DFT results

ωB97X-D3(BJ) gives the transition state of the gas-phase ligand exchange NbH2Cl3 + SiH4 → NbH3Cl2 + SiH3Cl (singlet path) a d(Nb–Cl) of the breaking bond of 2.53 angstrom, an order of the breaking niobium-chlorine bond from Mayer analysis of 0.55, a d(Si–H) of the breaking bond of 1.81 angstrom, an order of the breaking silicon-hydrogen bond from Mayer analysis of 0.29, a r(Nb–H) for the bond being formed of 1.77 angstrom and a BO_Mayer(Nb–H) of the forming bond of 0.62.
ωB97X-D3(BJ) predicts that the reactant complex for gas-phase abstraction from Nb(CH$_3$)$_3$Cl$_2$ by SiCl$_3$ to give Nb(CH$_3$)$_3$Cl and SiCl$_4$ (doublet) has an interatomic distance R(Nb-Cl) for the bond cleaved during the reaction of 2.34 angstrom, a Mayer bond order (MBO) of the Nb–Cl bond cleaved during the reaction of 1.06, a Si–Cl distance (bond formed in the reaction) of 3.23 angstrom and a Mayer bond order of the new Si–Cl bond made by the reaction of 0.08.